Computed values

compound; case; theory; remark; result
bimolecular gas-phase insertion step SiHCl + Al(CH3)3 → Al(SiHClCH3)(CH3)2; -; ωB97X-D3(BJ); an atom bridges the metal and another atom in the product; "Al-C distance (broken bond, in the product) 3.82 Å; Al-C Mayer bond order (broken bond, in the product) 0.00; Al-Si distance (new bond in the product) 2.39 Å; Al-Si Mayer bond order (new bond in the product) 0.78; Si-C distance (new bond in the product) 1.87 Å; Si-C Mayer bond order (new bond in the product) 1.13"
the reactant complex of the gas-phase protolysis Al(C2H5)2(CH3O) + CH3OH → Al(C2H5)(CH3O)2 + C2H6; singlet; ωB97X-D3(BJ); -; "Al-C distance (bond that the reaction breaks) 1.96 Å; Al-C Mayer bond order (bond that the reaction breaks) 1.01; H-O distance (bond that the reaction breaks) 0.98 Å; H-O Mayer bond order (bond that the reaction breaks) 0.90; Al-O distance (bond that the reaction forms) 1.99 Å; Al-O Mayer bond order (bond that the reaction forms) 0.48"
the transition state of the gas-phase ligand exchange Co(EtCp)2 + AlH3 → CoH(EtCp) + AlH2(EtCp); doublet path, step 2 of 2; ωB97X-D3(BJ); -; "Al-C distance (bond that the reaction forms) 2.04 Å; Al-C Mayer bond order (bond that the reaction forms) 0.95"
the reactant complex of the gas-phase ligand exchange Ti(CH3)Cl3 + AlI3 → TiCl3I + Al(CH3)I2; singlet; ωB97X-D3(BJ); -; "Al-C distance (bond that the reaction forms) 4.13 Å; Al-C Mayer bond order (bond that the reaction forms) 0.00"
transition state for the gas-phase ligand-exchange reaction AlH(CH3)2 + SiF4 → AlH(CH3)F + SiF3CH3; singlet reaction channel; ωB97X-D3(BJ); -; "Al-C distance (breaking bond) 2.03 Å; Al-C Mayer bond order (breaking bond) 0.77; Si-F distance (breaking bond) 1.67 Å; Si-F Mayer bond order (breaking bond) 0.82; Al-F distance (forming bond) 1.94 Å; Al-F Mayer bond order (forming bond) 0.39"
the transition state of the gas-phase ligand exchange Al(CH3CH(CH3)O)(CH3)2 + GeH4 → AlH(CH3CH(CH3)O)(CH3) + GeH3CH3; singlet path; ωB97X-D3(BJ); -; "Al-C distance (breaking bond) 2.09 Å; Al-C Mayer bond order (breaking bond) 0.66; Ge-H distance (breaking bond) 1.81 Å; Ge-H Mayer bond order (breaking bond) 0.39; Al-H distance (forming bond) 1.67 Å; Al-H Mayer bond order (forming bond) 0.49"
reaction of gaseous Al(CH3)F2 with Al(CH3)3 to give two molecules of Al(CH3)2F; -; ωB97X-D3(BJ); -; "Al-C distance (new bond in the product) 1.94 Å; Al-C Mayer bond order (new bond in the product) 1.09; Al-F distance (new bond in the product) 1.67 Å; Al-F Mayer bond order (new bond in the product) 1.06; Hirshfeld charge on the Al in the product 0.65 e"
reactant complex of the gas-phase ligand exchange AlH(CH3CH(CH3)O)(CH3) + AlH3 → AlH2(CH3CH(CH3)O) + AlH2(CH3); singlet state; ωB97X-D3(BJ); -; "Al-C distance (bond that the reaction breaks) 1.95 Å; Al-C Mayer bond order (bond that the reaction breaks) 1.11; Al-H distance (bond that the reaction breaks) 1.74 Å; Al-H Mayer bond order (bond that the reaction breaks) 0.49; Al-H distance (bond that the reaction forms) 1.76 Å; Al-H Mayer bond order (bond that the reaction forms) 0.45"